Computed values

Within PBEsol on r2SCAN geometries, Ru in solid solution in WC in P6̄m2 (rich limits set by the pure elements or spontaneous vacancies, ignoring other compounds) (remark: the same calculation in r2SCAN missed its lab check; this route is in doubt) is found to have a Q (V_C mechanism, equilibrium, W-rich, from the most stable site) of 10.66 eV and an equilibrium activation energy Q for diffusion via C vacancies in the C-rich limit, measured from its lowest-energy site of 12.13 eV.
Dissolved Cu in ZrC in Fm-3m (rich limits set by the pure elements or spontaneous vacancies, ignoring other compounds) was studied in optB86b-vdW on r2SCAN geometries (remark: the same calculation in r2SCAN missed its lab check), where its Q (V_C mechanism, equilibrium, Zr-rich, from the most stable site) equals 2.94 eV and its equilibrium activation energy Q for diffusion via C vacancies in the C-rich limit, measured from its lowest-energy site equals 4.13 eV.